Simulation summary

Ba3SiO (#221)
functional: PBEsol
longitudinal acoustic velocity (polycrystalline average): 3.998 km/s
shear sound speed (polycrystalline): 2.358 km/s
ΘD (elastic): 250.0 K

Fe4TaV (#216)
functional: SevenNet-0 (machine-learned potential)
longitudinal acoustic velocity (polycrystalline average): 4.739 km/s
shear sound speed (polycrystalline): 2.365 km/s
ΘD (elastic): 344.1 K